First-principles data

[PBEsol] Ga2PAs(11-20) surface (P3m1), t_film = 7.8 Å: average distance from each atom to its closest neighbor = 2.358 angstrom, film thickness measured between the outermost atomic centers = 6.504 angstrom, minimum nearest-neighbour distance = 2.290 angstrom
[PBEsol] yttrium scandium boride YSc3B8 (P6/mmm), N_B defect (site 1 of 2), sublattice concentration 1/16: DOS within ~0.4 eV of EF = 0.283 states/eV per atom
[PET-OMAD-S+D3(BJ) (machine-learned potential)] zinc blende GaAs(110) surface (F-43m), t_film = 8.0 Å: surface energy per unit area = 0.93 J/m^2 [observed: surface energy 0.76 J/m² (single crystal, (110) face, double cantilever beam)]
[SCAN] ThCr2Si2-type LaCo2P2, Cl_P defect, Cl doping level: 25%: DOS within ~0.4 eV of EF = 0.678 states/eV per atom
[r²SCAN+D3(BJ)] SnSTe, 2D form: DOS within ~0.4 eV of EF = 0.182 states/eV per atom
[PBE] Zr-Ga compound ZrGa2 (Cmmm), (010) facet, t_film = 19.5 Å: average distance from each atom to its closest neighbor = 2.799 angstrom, film thickness measured between the outermost atomic centers = 17.51 angstrom, minimum nearest-neighbour distance = 2.758 angstrom
[LDA] Bi2Sb2S3Te3 (Cm): formation energy = -0.21 eV per atom
[PBEsol] Cu-Ni-Sn compound Cu2NiSn (Pmn2_1): DOS within ~0.2 eV of EF = 0.439 states/eV per atom
[PBEsol] rock salt ZrC (Fm-3m): DOS within ~0.4 eV of EF = 0.153 states/eV per atom
[MS2] Cs-Rb compound CsRb (Pm-3m): DOS within ~0.2 eV of EF = 1.067 states/eV per atom, mean Fermi velocity ⟨vF⟩ = 5.543 10⁵ m/s
[PBE+D3(BJ)] TaNbSe2Te2 (P-6m2), Te_Se^0 defect, 24-site supercell, all Δμ = 0 relative to the elemental phases: defect formation enthalpy ΔHf = 0.60 eV
[LDA] InGa2As2Bi (P3m1), Te_Bi defect, sublattice concentration 1/4: DOS within ~0.4 eV of EF = 0.205 states/eV per atom
[MACE-MPA-0 (machine-learned potential)] Al3BP4(010) surface (Cm), t_film = 5.6 Å: surface energy per unit area = 0.60 J/m^2
[revPBE+D3(BJ)] AlInGa2Sb3As (Pm): atomic volume = 28.4 Å^3/atom
[LDA] TiTaCN (R3m), Bi_Ta defect, sublattice concentration 1/7 (remark: doubtful: it includes the strain energy of another functional's geometry): substitutional energy = 7.57 eV
[PBE0@PBE] potassium tin arsenide KSnAs, slab model of the (10-10) surface, ca. 7 Å thick: E_vac − E_VBM = 3.81 eV